Computed values

Crystal	System	Method	Remark	Result
carbon-depositing step CHC* → CH* + C* on the (211) face of rhodium	-	r2SCAN+rVV10//rev-vdW-DF2	the same calculation in rev-vdW-DF2 missed its lab check; the slab's lower magnetic state isn't used	activation barrier relative to the adsorbed reactant 1.52 eV
reaction RuCl(CO)3* → Ru(CO)3* + Cl* on Ru/Si-terminated CsCl-type RuSi(110)	-	optB88-vdW//rev-vdW-DF2	the same calculation in rev-vdW-DF2 missed its lab check	activation barrier relative to the adsorbed reactant 0.58 eV
scission of SiH3I* into SiH3* and I* on the (100) face of the δ phase of Ni2Si terminated by Ni (axes b < a < c)	-	r2SCAN+rVV10//rev-vdW-DF2	the same calculation in rev-vdW-DF2 missed its lab check; it probably has a faster way to split	activation barrier relative to the adsorbed reactant 0.32 eV; apparent activation energy relative to the gas-phase reactant -2.29 eV
reaction Ru(C2H5)(Cp)* → Ru(C2H5)* + (Cp)* on Ru(10-11)	-	rev-vdW-DF2	this method missed its lab check; the barrier may be far too high, as the path may not begin at the reactant's lowest pose	activation barrier relative to the adsorbed reactant 0.70 eV
elementary step CHCCHCH(C)O* + * → CHCCH* + CCHO* on Mo(111)	-	optB88-vdW//rev-vdW-DF2	the same calculation in rev-vdW-DF2 missed its lab check	activation barrier relative to the adsorbed reactant 0.67 eV
Si3H8(ads) → SiH3SiHSiH3(ads) + H(ads) on TiSi2(111) (C54 phase, Si termination, Cl precoverage 10.3 nm⁻²)	lateral cell area: 1.36 nm²	RPBE//rev-vdW-DF2	the surface itself rearranges; the layer rearranges into a lower form than its reference; an adsorbed state may be short-lived; it may split as it lands; the layer has a lower arrangement that the search missed; counts from the reactant's rearranged layer; the top may be too high, as its layer is in a higher form than the reactant's; may include a further rebuilding of the surface; the reactant is unbound in this method, so this means little	activation barrier relative to the adsorbed reactant 2.97 eV
C2H5(ads) → CH3CH(ads) + H(ads) on the W(110) surface	-	r2SCAN+rVV10//rev-vdW-DF2	the same calculation in rev-vdW-DF2 missed its lab check	activation barrier relative to the adsorbed reactant 0.46 eV
the reaction Rh(cyclo[CCHCHCHCH])* → Rh* + cyclo[CCHCHCHCH]* on Si-terminated MnP-type RhSi(011) (axes b < a < c)	-	r2SCAN+rVV10//rev-vdW-DF2	the same calculation in rev-vdW-DF2 missed its lab check; the saddle has no imaginary mode on a rigid slab	activation barrier relative to the adsorbed reactant 1.78 eV
AlClF(a) → AlCl(a) + F(a) on NiAl(110)-Al/Ni	-	optB88-vdW//rev-vdW-DF2	the same calculation in rev-vdW-DF2 missed its lab check	activation barrier relative to the adsorbed reactant 0.77 eV
the reaction SiH3Cl* → SiH2Cl* + H* on Co/Si-terminated CoSi2(110)	-	RPBE//rev-vdW-DF2	it probably has a faster way to split; the saddle is mainly another motion than the bond's breaking; the reactant is unbound in this method, so this means little	activation barrier relative to the adsorbed reactant 0.05 eV
formation of adsorbed cyclopentadiene and H* from cyclo[CH2CH2CHCHCH]* on Ir(111)	-	r2SCAN+rVV10//rev-vdW-DF2	the same calculation in rev-vdW-DF2 missed its lab check	activation barrier relative to the adsorbed reactant 0.22 eV
dissociation of adsorbed Mo(NH2) into adsorbed Mo(NH) and H on Mo/N-terminated β-Mo2N(001)	-	RPBE//rev-vdW-DF2	-	activation barrier relative to the adsorbed reactant 1.27 eV
Al(CH3)BrCl(ads) → AlBrCl(ads) + CH3(ads) on Al3Ta(110) with Al termination	-	optB88-vdW//rev-vdW-DF2	the same calculation in rev-vdW-DF2 missed its lab check; the saddle has no imaginary mode on a rigid slab	activation barrier relative to the adsorbed reactant 0.83 eV; apparent activation energy relative to the gas-phase reactant -1.20 eV
the reaction Al(N(CH3)2)(Cp)* → Al(Cp)* + N(CH3)2* on Al/Co-terminated CoAl(110)	-	rev-vdW-DF2	this method missed its lab check	activation barrier relative to the adsorbed reactant 1.17 eV
the reaction HCl* → Cl* + H* on Co(0001)	-	optB88-vdW//rev-vdW-DF2	the same calculation in rev-vdW-DF2 missed its lab check; the path may rise further; only an estimate, as no saddle converged	activation barrier relative to the adsorbed reactant 0.12 eV; apparent activation energy relative to the gas-phase reactant -0.14 eV
SiCl2N(CH3)2* → SiClN(CH3)2* + Cl* on the Si-terminated Mo3Si(110) surface	-	optB88-vdW//rev-vdW-DF2	the same calculation in rev-vdW-DF2 missed its lab check	activation barrier relative to the adsorbed reactant 0.38 eV
CH3CH2CH3* → CH3CH2CH2* + H* on the Si-terminated NiSi2(111) surface	-	rev-vdW-DF2	this method missed its lab check	activation barrier relative to the adsorbed reactant 1.56 eV; apparent activation energy relative to the gas-phase reactant 1.28 eV
COH(ads) → OH(ads) + C(ads) on Si-terminated NbSi2(10-12)	-	RPBE//rev-vdW-DF2	-	activation barrier relative to the adsorbed reactant 0.69 eV
splitting of an adsorbed OC(O)C(O)O molecule into 2 CO2 adspecies on Cu(111)	-	rev-vdW-DF2	this method missed its lab check	activation barrier relative to the adsorbed reactant 0.74 eV
C2(ads) → 2 C(ads) on Al3Ti(110) (Al termination)	-	optB88-vdW//rev-vdW-DF2	the same calculation in rev-vdW-DF2 missed its lab check; the saddle has no imaginary mode on a rigid slab	activation barrier relative to the adsorbed reactant 1.25 eV
CHCHCHC(ads) → CHCHC(ads) + CH(ads) on RuAl(100) with Al termination	-	optB88-vdW//rev-vdW-DF2	the same calculation in rev-vdW-DF2 missed its lab check	activation barrier relative to the adsorbed reactant 1.39 eV
reaction IrCl(CO)* → IrCl* + CO* on Si-terminated IrSi(011) (axes b < a < c)	-	rev-vdW-DF2	this method missed its lab check	activation barrier relative to the adsorbed reactant 1.10 eV
reaction Ta(N(CH3)2)2(NH3)* → Ta(N(CH3)2)(NH3)* + N(CH3)2* on N-terminated ε-TaN(10-11)	-	r2SCAN+rVV10//rev-vdW-DF2	the same calculation in rev-vdW-DF2 missed its lab check; close to its periodic image, so may depend on the cell's size	activation barrier relative to the adsorbed reactant 0.94 eV
reaction Mo(C6H6)2* → Mo(cyclo[CCHCHCHCHCH])(C6H6)* + H* on Si-terminated hexagonal MoSi2(10-11)	-	rev-vdW-DF2	this method missed its lab check	activation barrier relative to the adsorbed reactant 1.09 eV; apparent activation energy relative to the gas-phase reactant -0.14 eV